HCOOH* → CHOH* + O* on Ru(0001) precovered with 5.9 CO/nm², 1.02 nm² cell by RPBE//rev-vdW-DF2 => E$_{TS}$(covered) − E$_{TS}$(clean), both relative to the gas phase 0.54 eV